Computed values

According to r2SCAN meta-GGA, the ScTi4Mn2(10-17) surface [No. 166] has a surface energy of 1.66 J/m². According to r2SCAN meta-GGA, the Ag2CuSO3F4(1-10) surface [No. 1] has a surface energy of 0.31 J/m².